Calculated properties

TaLiF$_{6}$ (space group #148) was studied in r2SCAN shifted to the HSE06 gap, where its refractive index at long wavelengths equals 1.49, its electronic permittivity equals 2.22, its refractive index at 589 nm equals 1.50, its birefringence at long wavelengths equals 0.000, its birefringence at 589 nm equals 0.000 and its Abbe number equals 68.
Within r2SCAN+rVV10 shifted to the HSE06 gap, MgBr$_{2}$·H$_{2}$O (space group #62) is found to have a refractive index at long wavelengths of 1.74, an electronic permittivity of 3.02, a refractive index at 589 nm of 1.77, a birefringence at long wavelengths of 0.018, a birefringence at 589 nm of 0.020 and a Abbe number of 41.
AmBa$_{2}$S$_{6}$ (space group #137) was studied in r2SCAN+rVV10 shifted to the HSE06 gap, where its refractive index at long wavelengths equals 2.98, its electronic permittivity equals 8.85, its refractive index at 589 nm equals 1.66, its birefringence at long wavelengths equals 0.326, its birefringence at 589 nm equals 0.685 and its onset of direct absorption at 1 per μm equals 0.98 eV.
Within r2SCAN shifted to the HSE06 gap, LaCrS3 (space group Pnma) is found to have a refractive index at long wavelengths of 3.02, an electronic permittivity of 9.12, a refractive index at 589 nm of 3.70, a birefringence at long wavelengths of 0.192, a birefringence at 589 nm of 0.380 and an onset of direct absorption at 1 per μm of 1.70 eV.
Li$_{2}$Te$_{2}$O$_{5}$ (space group #14) was studied in r2SCAN+rVV10 shifted to the HSE06 gap, where its refractive index at long wavelengths equals 1.98, its electronic permittivity equals 3.93, its refractive index at 589 nm equals 2.04, its birefringence at long wavelengths equals 0.179, its birefringence at 589 nm equals 0.205 and its Abbe number equals 26.
N$_{2}$O$_{4}$IF$_{5}$ (space group #2) was studied in r2SCAN+rVV10 shifted to the HSE06 gap, where its refractive index at long wavelengths equals 1.75, its electronic permittivity equals 3.07, its refractive index at 589 nm equals 1.82, its birefringence at long wavelengths equals 0.266, its birefringence at 589 nm equals 0.311 and its Abbe number equals 12.
Within r2SCAN+rVV10 shifted to the HSE06 gap, Sr$_{5}$P$_{3}$H (space group #193) is found to have a refractive index at long wavelengths of 2.70, an electronic permittivity of 7.27, a refractive index at 589 nm of 3.17, a birefringence at long wavelengths of 0.016, a birefringence at 589 nm of 0.135 and an onset of direct absorption at 1 per μm of 1.88 eV.
Within r2SCAN shifted to the HSE06 gap, ZnRb$_{2}$Ge$_{2}$O$_{6}$ (space group #20) is found to have a refractive index at long wavelengths of 1.67, an electronic permittivity of 2.79, a refractive index at 589 nm of 1.69, a birefringence at long wavelengths of 0.023, a birefringence at 589 nm of 0.024 and a Abbe number of 46.
Within r2SCAN+rVV10 shifted to the HSE06 gap, C$_{4}$H$_{5}$N$_{2}$SCl (space group #63) is found to have a refractive index at long wavelengths of 1.82, an electronic permittivity of 3.32, a refractive index at 589 nm of 1.91, a birefringence at long wavelengths of 0.494, a birefringence at 589 nm of 0.589 and a Abbe number of 11.
Within r2SCAN+U shifted to the HSE06 gap, AlNiTlF$_{6}$ (space group #149) is found to have a refractive index at long wavelengths of 1.53, an electronic permittivity of 2.34, a refractive index at 589 nm of 1.55, a birefringence at long wavelengths of 0.007, a birefringence at 589 nm of 0.009 and a Abbe number of 49.
AgIn(SeO3)2 (space group Pnma) was studied in r2SCAN shifted to the HSE06 gap, where its refractive index at long wavelengths equals 1.89, its electronic permittivity equals 3.57, its refractive index at 589 nm equals 1.92, its birefringence at long wavelengths equals 0.092, its birefringence at 589 nm equals 0.100 and its Abbe number equals 37.
Within r2SCAN+rVV10 shifted to the HSE06 gap, NbRb$_{3}$PoSe$_{3}$ (space group #160) is found to have a refractive index at long wavelengths of 2.25, an electronic permittivity of 5.08, a refractive index at 589 nm of 2.55, a birefringence at long wavelengths of 0.030, a birefringence at 589 nm of 0.106 and an onset of direct absorption at 1 per μm of 2.44 eV.